When Be hopping between interstitial positions in rhombohedral LaAlO<sub>3</sub> (path: the lowest for long-range travel, charge +2) is calculated with HSE06 (remark: rough, as the host's stress is far from linear; a rival form or path lies close; not checked against measurements), the migration volume (positive if pressure raises the barrier) is 1.8 Å³, the slope of the migration barrier with tensile biaxial strain in the (001) plane is -71 meV/%, the slope of the migration barrier with tensile strain under uniaxial stress along [100] (minimum over orientations) is -231 meV/% and the slope of the migration barrier with tensile strain under uniaxial stress along [100] (maximum over orientations) is 182 meV/%.